## the reaction CH3CH* → CH2CH* + H* on Si-terminated CoSi2(111)
harmonic transition-state theory on r2SCAN+rVV10//rev-vdW-DF2 results
remark: the same calculation in rev-vdW-DF2 missed its lab check on barriers
log10 of the forward rate constant in s⁻¹ at 200 °C: 3.0
log10 of the forward rate constant in s⁻¹ at 300 °C: 4.7
log10 of the forward rate constant in s⁻¹ at 400 °C: 5.9
300 °C reverse rate constant per site at unit coverages, log10(k/s⁻¹): 2.7

## Al(CH$_{2}$CHCH$_{2}$)(C$_{2}$H$_{5}$)$_{2}$* fragmentation step giving Al(C$_{2}$H$_{5}$)$_{2}$* + CH$_{2}$CHCH$_{2}$* on an IrAl(110) slab with an Al/Ir mixed termination
harmonic transition-state theory on r2SCAN+rVV10//rev-vdW-DF2 results
remark: the same calculation in rev-vdW-DF2 missed its lab check on barriers
log10 of the forward rate constant in s⁻¹ at 200 °C: 9.2
log10 of the forward rate constant in s⁻¹ at 300 °C: 9.9
log10 of the forward rate constant in s⁻¹ at 400 °C: 10.5
300 °C reverse rate constant per site at unit coverages, log10(k/s⁻¹): 5.2
log10 of the reactive sticking coefficient at 300 °C: 0.0

## the reaction Ti(CH3)2Cl2* + H* → Ti(CH3)Cl2* + CH4* on Al-terminated Al3Ti(110)
harmonic transition-state theory on rev-vdW-DF2 results
remark: this method missed its lab check on barriers
log10 of the forward rate coefficient in s⁻¹ per surface site at 200 °C, for unit coverages of the reactants: 3.0
log10 of the forward rate coefficient in s⁻¹ per surface site at 300 °C, for unit coverages of the reactants: 4.8
log10 of the forward rate coefficient in s⁻¹ per surface site at 400 °C, for unit coverages of the reactants: 6.1
300 °C reverse rate constant per site at unit coverages, log10(k/s⁻¹): 0.6

## the reaction TiF4* + SiH3* → TiF3* + SiH3F* on Si-terminated C54-TiSi2(111)
harmonic transition-state theory on rev-vdW-DF2 results
remark: this method missed its lab check on barriers; only an estimate, as no saddle converged
log10 of the forward rate coefficient in s⁻¹ per surface site at 200 °C, for unit coverages of the reactants: 6.5
log10 of the forward rate coefficient in s⁻¹ per surface site at 300 °C, for unit coverages of the reactants: 7.5
log10 of the forward rate coefficient in s⁻¹ per surface site at 400 °C, for unit coverages of the reactants: 8.2
300 °C reverse rate constant per site at unit coverages, log10(k/s⁻¹): 5.9

## 1,3-cyclohexadiene dissociation (C6H8* → cyclo-CH$_{2}$CHCHCHCHCH* + H*) on Mo(321), chd: 1,3-cyclohexadiene
harmonic transition-state theory on rev-vdW-DF2 results
remark: this method missed its lab check on barriers
log10 of the forward rate constant in s⁻¹ at 200 °C: 8.8
log10 of the forward rate constant in s⁻¹ at 300 °C: 9.4
log10 of the forward rate constant in s⁻¹ at 400 °C: 9.9
300 °C reverse rate constant per site at unit coverages, log10(k/s⁻¹): 4.1
log10 of the reactive sticking coefficient at 300 °C: 0.0

## bond cleavage in adsorbed SiClN(C(CH$_{3}$)(NCH(CH$_{3}$)$_{2}$))(CH(CH$_{3}$)$_{2}$) yielding the adsorbates iPr-amd and SiCl on silicon-terminated NiSi$_{2}$(111), iPr-amd: N,N'-diisopropylacetamidinate
harmonic transition-state theory on optB88-vdW//rev-vdW-DF2 results
remark: the same calculation in rev-vdW-DF2 missed its lab check on barriers; the barrier may be too low, as DFT didn't follow the whole path
log10 of the forward rate constant in s⁻¹ at 200 °C: 6.5
log10 of the forward rate constant in s⁻¹ at 300 °C: 7.6
log10 of the forward rate constant in s⁻¹ at 400 °C: 8.5
300 °C reverse rate constant per site at unit coverages, log10(k/s⁻¹): 6.8

## SiH$_{3}$SiH$_{2}$SiH$_{2}$* → SiH$_{2}$SiH$_{2}$* + SiH$_{3}$* on Si-terminated tetragonal WSi$_{2}$(112)
harmonic transition-state theory on r2SCAN+rVV10//rev-vdW-DF2 results
remark: the same calculation in rev-vdW-DF2 missed its lab check on barriers
log10 of the forward rate constant in s⁻¹ at 200 °C: 5.1
log10 of the forward rate constant in s⁻¹ at 300 °C: 6.4
log10 of the forward rate constant in s⁻¹ at 400 °C: 7.3
300 °C reverse rate constant per site at unit coverages, log10(k/s⁻¹): -2.8

## AlH$_{2}$* + CoCl$_{2}$* → AlH$_{2}$Cl* + CoCl* step on the (110) surface of CoAl with mixed Al/Co termination
harmonic transition-state theory on optB88-vdW//rev-vdW-DF2 results
remark: the same calculation in rev-vdW-DF2 missed its lab check on barriers; the saddle is only one stage's, and another may be higher; DFT didn't follow the whole path
log10 of the forward rate coefficient in s⁻¹ per surface site at 200 °C, for unit coverages of the reactants: 13.0
log10 of the forward rate coefficient in s⁻¹ per surface site at 300 °C, for unit coverages of the reactants: 13.1
log10 of the forward rate coefficient in s⁻¹ per surface site at 400 °C, for unit coverages of the reactants: 13.1